When AlH2I* → AlHI* + H* on Al/Cu-terminated θ-CuAl2(101) is calculated with optB88-vdW//rev-vdW-DF2 (remark: the same calculation in rev-vdW-DF2 missed its lab check), the activation barrier relative to the adsorbed reactant is 0.20 eV and the transition-state energy relative to the gas-phase reactant is -1.38 eV.
We ran HSE on a Zn substitutional on Al in rhombohedral perovskite AlLaO3 (ground-state structure at each charge state q) (remark: rough, as the host's stress is far from linear; it may have changed its form; not checked against measurements) and found that its change in defect formation energy at -2% biaxial strain in the (001) plane for charge state -1, with the Fermi level at the VBM is 320 meV.
We ran r2SCAN on HSE06 geometries on the complex formed by the vacancy and a substitutional Ga impurity in Ge (at the measured lattice, charge 0, spin 1/2, about Cs symmetry, nucleus: Ge with 4 Ge at 2.45 to 2.48 Å, 5.91 Å from the atom with the most spin, mean of 2 alike) (remark: sensitive to the k-mesh) and found that its spin density integrated over the atom's Voronoi cell is 0.028 electrons.
We ran r2SCAN+rVV10 on atomic N adsorbed on β-Si3N4(0001) with 6.0 Cl and 6.0 NH per nm² (coverage 0.67 per nm², reacted: NCl (with Cl from the surface, on Si)) (remark: not checked against measurements; other products may be lower) and found that its reactive chemisorption energy, gas-phase reference (negative = exothermic) is -1.64 eV.
When the Cr interstitial in B1 PbSe (each chemical potential set to the energy per atom of the pure element) is calculated with r2SCAN+rVV10 with HSE06 band edges (remark: a lower state may be missing; not checked against measurements), the defect formation energy E^f for a mid-gap Fermi level is 0.96 eV and the favoured charge state with the Fermi energy at the middle of the band gap is 1 e.
When an Au substitutional on Si in 4H-SiC (space group P63mc) (4H polytype, charge +1, spin 1, on the hexagonal site of Si, about Cs symmetry, nucleus: Au with 4 C at 2.09 to 2.14 Å, part of the defect, 2.14 Å from the atom with the most spin) is calculated with r2SCAN on HSE06 geometries (remark: the ground state is unsure), the spin density integrated over the atom's Voronoi cell is 0.380 electrons.
When the reaction Ca-O + HF → Ca-F + H-O of one molecule with one Ca-O bond in vitreous CaMgSi2O6 (at one 2.29 Å bond picked for a low transition state, with the attacked Ca bonded to 7 O, and the leaving O to 1 Si, 1 Mg and 1 Ca at angles of 93° and 143° to the bond) is calculated with r2SCAN+rVV10 (remark: a learned potential made the glass; other bonds change too; the molecule falls apart with no barrier; includes a lasting rearrangement of the glass), the change in zero-point energy on reaction (from the free molecule and the empty glass) is 0.09 eV.
When the etch step (*C)3CH + CF3(g) → (*C)3C• + CHF3(g) (CF3• taking H) on fully H-terminated diamond(111) (1 ML, one H per top-layer C) (lateral cell size: 0.88 nm²) is calculated with HSE06-D3(BJ)//r2SCAN+rVV10 with a CCSD(T) cluster correction (remark: not checked against measurements), the initial-state adsorption energy E_ad (negative for binding) is -0.14 eV, the energy of the separated products relative to the separated reactants is -0.25 eV, the ΔE (separated reactants → adsorbed products) is -0.49 eV and the desorption energy E_des of the volatile product is 0.24 eV.
When Pd in place of one Si atom in the top plane of the Ru/Si-terminated CsCl-type RuSi(110) surface is calculated with rev-vdW-DF2, the Pd height above the topmost atoms of the clean surface is 0.30 Å, the Δr(Pd) relative to the lattice site is 0.30 Å, the minimum Pd–Si interatomic distance is 2.66 Å, the minimum Pd–Ru interatomic distance is 2.71 Å, the Bader effective charge of Pd is -0.25 e and the maximum host-atom displacement is 0.29 Å.
When the intermediate in the aqueous cleavage of the Si-H bond of SiH2(SiH3)-H (a cluster model of silicon) by F⁻ with NH4⁺ (3 further explicit waters, etchant at 1 mol/L, its parts already together, associative path; at this point: adduct) is calculated with ωB97M-V/SMD//B3LYP-D4, the bond order (Wiberg) of the Si–H linkage to the departing fragment is 0.92, the partial charge on the central Si from IAO population analysis is 0.54 e, the IAO charge on the leaving H is -0.18 e and the WBI of the newly formed Si–F bond is 0.24.
When Ca on Ga's site next to S on N's site in wurtzite GaN (space group P63mc) (charge +1, spin 1/2, about Cs symmetry, nucleus: Ga with 4 N at 1.92 to 1.95 Å, 1.95 Å from the atom with the most spin, mean of 2 alike) is calculated with PBEsol on HSE06 geometries, the C_Q(⁶⁹Ga) is 13.0 MHz and the spin density integrated over the atom's Voronoi cell is -0.002 electrons.
We ran r2SCAN molecular dynamics on the recoil ejection of O from the surface of rearranged form of fluorinated β-Ga2O3(010), with terminal F and bridging F (12.45 eV recoil of an O lying 1.75 Å below the topmost atom (3 O-Ga bonds to the surface) at 50° to the outward normal, random open azimuth, 1.37 nm² supercell, 0 K, one trajectory) and found that its force pulling the O atom back toward the surface at 82.7 fs is 0.13 eV/Å.
We ran RPBE//rev-vdW-DF2 on OH/Si-covered δ-Ni2Si(100) (b < a < c, Ni-terminated, 15.3 Si/nm²) (periodic surface cell of 1.05 square nanometres) (remark: the same calculation in rev-vdW-DF2 missed its lab check on clean surfaces) and found that its energy of formation from H2O(g) and H2(g) is -0.79 eV and its E_ads − E_ads(clean surface), positive if weaker is -0.53 eV.
We ran r²SCAN on the complex formed by a Si substitutional on Hf and a C substitutional on O in ferroelectric orthorhombic HfO2 (charge +4, at a 4-fold site of O, C1 symmetry, local vibrational mode: the 5th highest of 5) (remark: its lab check passed, but had no case like this; may lie within the host's longitudinal optical band) and found that its change in harmonic wavenumber when the defect's carbon-12 atom is replaced by carbon-13 is -3.9 1/cm, its isotopic shift Δν in the harmonic approximation (³⁰Si relative to ²⁸Si at the Si atom of the defect) is -0.9 1/cm and its ¹⁶O → ¹⁸O isotope shift of the harmonic frequency for an O atom 1.68 Å from the defect Si atom is -15.2 1/cm.
When an O interstitial near the Al2SiO5/GaN(0001) interface (5.4 Å into the GaN from interface 2, the N face, (000-1), of GaN against Al2SiO5, bonded to 4 Ga at charge +2, bonded to 3 Ga at charge -2) is calculated with HSE (remark: one site in one model), the net magnetic moment (spin only) in charge state -2 is 0.00 μ_B, the shortest bond length of the O atom, to Ga, charge state -2 is 1.875 Å and the intrinsic atomic orbital (IAO) partial charge of O in charge state -2 is -0.84 e.
When Ca/W co-substituted Hf0.5Zr0.5O2 (monoclinic, P21/c) with cation fractions of 3.12% and 3.12%, respectively (cell and ions relaxed to zero stress, single Hf15Zr15CaWO64 SQS cell) is calculated with GGA-PBEsol (remark: not checked against measurements), the mean electronic dielectric constant is 5.19.
When an Au substitutional on Ga in GaAs (ground-state structure at each charge state q) is calculated with DD-r2SCAN (remark: the spin is unsure), the acceptor ionization energy (−1/0) is 0.42 eV, the dε(0/-1)/dP, referenced to the VBM is 1 meV/GPa and the pressure dependence of the (0/-1) level depth below E_C, d(E_C − E_T)/dP is 113 meV/GPa. When GaAs (F-43m) is measured, the defect level above the valence band is 0.397 eV (for Au, acceptor, substitutional, DLTS).
When Li2Sn5 (space group P4/mbm) (r2SCAN structure) is calculated with r2SCAN + Boltzmann transport with a constant mean free path (remark: this method missed its lab check; a component's sign depends on the scattering that is assumed; the bands' parts of the mean Hall coefficient nearly cancel, so unequal scattering could change even its sign), the ordinary Hall coefficient for B ∥ a and ω_cτ ≪ 1 at 295 K (R_H < 0 for electrons) is 0.289 ×10⁻¹⁰ m³/C, the low-field ordinary Hall coefficient R_H at 295 K for B ∥ c is -0.141 ×10⁻¹⁰ m³/C and the 295 K ordinary Hall coeff. (low field, avg. over directions, − for electrons, + for holes) is 0.146 ×10⁻¹⁰ m³/C.
We ran r²SCAN on cleavage through a sheet of Hf on Mo sites in the (100) plane of Mo (space group Im-3m) (2.52 Hf per nm² or 1 per 4 primitive cells of the plane, neutral cell, cut between atomic planes 1.58 Å apart) (remark: r2SCAN probably overstates the clean faces' magnetism) and found that its unrelaxed separation energy at an opening displacement of 2.2 Å is 6.073 J/m2 and its unrelaxed cleavage energy at full separation is 7.257 J/m2.
We ran HSE on substitutional P on the Si site with added H near the SiO2/Si(001) interface (z = 7.8 Å into Si, with z = 0 at interface 1) (remark: one site in one model; a metastable level; the passivant doesn't stay bonded at the defect; this method missed its lab check) and found that its ε(+2/+1) − E_VBM, Si is 0.34 eV and its ε(+1/0) − E_VBM, Si is 0.16 eV.
When a P substitutional on Si in sinoite (Si2N2O) (spin state with total moment 0 μB for defect charge +1 and 1 μB for defect charge 0) is calculated with DD-r2SCAN (remark: one charge is never the lowest (negative U); from an extrapolated curve; such values missed their lab check), the lattice relaxation energy in charge state 0, starting from the relaxed structure of charge state +1 is 2.55 eV and the HR factor, q = 0, starting at the q = +1 geometry is 47.
We ran optB88-vdW//rev-vdW-DF2 on Al(CH3)2 on the Al-terminated (100) surface of RuAl precovered with 13.0 F/nm² (periodic surface cell of 1.07 square nanometres) (remark: the same calculation in rev-vdW-DF2 missed its lab check on clean surfaces; the surface itself rearranges; it binds differently on the clean surface) and found that its E_ads − E_ads(clean surface), positive if weaker is -2.02 eV.
When a vanadium substitutional on Al in AlN (charge -1, spin 3/2, about C1 symmetry, nucleus: V with 4 N at 2.06 to 2.11 Å, part of the defect and with the most spin) is calculated with PBEsol on HSE06 geometries (remark: transition-metal guests' couplings missed their lab check; the orbital term is left out, and may be large), the Fermi contact contribution to the ⁵¹V hyperfine coupling is -73.2 MHz and the b(⁵¹V) (A_∥ = a + 2b) is 9.78 MHz.
We ran rev-vdW-DF2 on one molybdenum atom incorporated on the titanium sublattice of TiSi at 5.1 Å below the Si/Ti-terminated (210) face (axes b < c < a) (remark: this method missed its lab check on pure metals) and found that its ΔE_sub (Mo from Mo(s), Ti to Ti(s)) is 0.94 eV.
We ran DD-RSH-CAM on interstitial Au in MgAl2O4 spinel (space group Fd-3m) (remark: a lower state may be missing; spin-orbit coupling matters here, and is left out; less sure for a partly filled d or f shell; an unsure finite-size correction; the carriers may be the host's own; a charge may not be stable; the host's gap may be too wide; this method missed its lab check) and found that its E(+4/+5) - E_VBM is 1.35 eV and its E_CBM - E(+4/+5) is 7.88 eV.
We ran ωB97M-V/C-PCM//B3LYP-D4 on aqueous-phase Si–Si bond scission by water (aided by H3PO4) in the Si(SiH3)3-SiH3 cluster model of Si (3 extra explicit H2O, [etchant] = 1 M, associative pathway) (remark: this method missed its lab check) and found that its Gibbs free energy barrier at 25 °C (largest rise from the reactants or any preceding minimum) is 189.0 kJ mol⁻¹ and its log10(k_Eyring/s⁻¹) per bond at 25 °C with 1 mol/L etchant is -20.3.
We ran r2SCAN-D4//ωB97X-D3(BJ) on the gas-phase dissociative electron attachment e⁻ + CrO2H(NMe2) → CrO2(NMe2) + H⁻ (remark: not checked against measurements; the double hybrid and the other functionals disagree) and found that its thermochemical threshold E_th(0 K) is 1.81 eV.
We ran ωB97M-V/SMD//B3LYP-D4 on the first transition state for breaking the Si-N bond between Si(OH)3 and NHSiH3 in a SiN cluster model by F⁻ in aqueous solution (4 further explicit waters, etchant at 1 mol/L, associative path; at this point: Si-F forms) and found that its bond order (Wiberg) of the Si–N linkage to the departing fragment is 0.77, its partial charge on the central Si from IAO population analysis is 1.85 e, its IAO charge on the leaving N is -1.19 e and its Wiberg bond index of the forming Si–F bond is 0.22.
When interstitial H in non-crystalline In-Mg oxide of metal ratio In:Mg = 5:1 (charge -1, hydroxyl O bonded to Mg at 2.04 Å and In at 2.11 and 2.48 Å, next O at 1.59 Å from H) is calculated with r²SCAN (remark: a learned potential made the glass; this method's wavenumbers just missed their lab check), the harmonic ν(O-H) is 3226 1/cm, the d(O–H) is 0.987 Å and the Bader charge of the hydrogen atom is 0.60 e.
When an O atom (bonded to 4 In; 3.85 Å from the defect) at an O vacancy (charge 0; the missing O was bonded to 2 In and 2 Zn; nearest metals In at 1.6 Å, Zn at 1.9 Å, In at 2.2 Å, Zn at 2.7 Å and In at 3.8 Å) in amorphous indium zinc oxide with an atomic In:Zn ratio of 5:1 is calculated with HSE06 on r2SCAN geometries (remark: such values missed their lab check; a learned potential made the glass; it may ionize in a larger cell), the C_Q (e²qQ/h) of ¹⁷O is 2.36 MHz.
When a ferroelectric Pca2_1 Hf0.5Zr0.5O2(111) film sandwiched between Ru(0001) electrodes under short-circuit conditions (6 cation planes thick, ordered alloy, hcp Ru strained to fit the film, abrupt single-domain model, polarization counted from cubic fluorite, with Nb in place of the metal of the electrode's first plane at its top interface, at the bottom electrode) is calculated with PBEsol on r2SCAN+rVV10 geometries (remark: the same calculation in r2SCAN+rVV10 missed its lab check; includes any change in the interface's bonding), the electron barrier change ΔΦ_n upon polarization switching (away from the electrode minus toward it) is -0.22 eV.
When the band of the C-H stretch of CH3 bonded to N (the higher in wavenumber of 2 such; 2 modes per cell) at the reacting site before the step SiMe3* → SiMe2* + Me* (earlier: SiMe3(NMe2) dissociates at its bond to NMe2) on clean Ir(111) surface (slab model with a cell area of 1.0 nm²) is calculated with r2SCAN+rVV10 (remark: not checked against measurements), the IR intensity per cell with the field normal to the surface is 24 km/mol.